First-principles data

[rev-vdW-DF2] monoclinic PbSn₂O₃ (P2₁/m): V/N = 18.8 Å³/atom
[rev-vdW-DF2] trigonal VSeTe (P3̄m1): calculated band gap E_g = 0.00 eV
[DFT-PBE] Nb2CS2 (R-3m), Ta substituting for Nb, 7.14% Ta: density of states N(E) averaged over approximately E_F ± 0.4 eV = 0.283 states/eV per atom
[DFT-PBE] (112̄0)-oriented trigonal ordered Sc₀.₅In₀.₅N surface (P3m1), 5.3 Å thick layer: calculated band gap E_g = 0.89 eV
[PBE+D3(BJ)] hexagonal WSnSe₄ (P6̄m2): lattice parameter a = 3.495 Å, lattice constant c = 12.67 Å
[DFT-r2SCAN] monoclinic WReSe₄ (Cm), nanosheet, thickness of 2 layers: density of states N(E) averaged over approximately E_F ± 0.2 eV = 0.383 states/eV per atom
[DFT-PBE] (112̄0)-oriented hexagonal AgZn₃ surface (P6̄m2), 4.3 Å thick layer (remark: doubtful): density of states N(E) averaged over approximately E_F ± 0.2 eV = 0.436 states/eV per atom
[DFT (LDA)] HfZrC (Pmn21): E_form = -0.64 eV per atom
[DFT (LDA)] (112̄0)-oriented trigonal Si₂CGe surface (P3m1), 3.5 Å thick layer: work function = 4.61 eV
[DFT-PBE] PdSn4 (Ccce), (001) surface, 9.6 Å film: density of states N(E) averaged over approximately E_F ± 0.2 eV = 0.503 states/eV per atom
[DFT-PBEsol] monoclinic ordered Ge₀.₆Si₀.₄ (Cm), Sb-on-Ge substitution (site 6 of 6), 1 of 18 replaced: lattice parameter a = 6.907 Å, lattice constant b = 3.977 Å, lattice constant c = 16.27 Å, doped-site bond distance d_avg, averaged over the 4 nearest neighbours = 2.588 Å, change in average atomic volume = 1.886 %
[DFT (LDA)] monoclinic ordered W₁.₅Mo₀.₅S₃O (Cm): hole conductivity effective mass (directional harmonic mean) = 0.695 m_e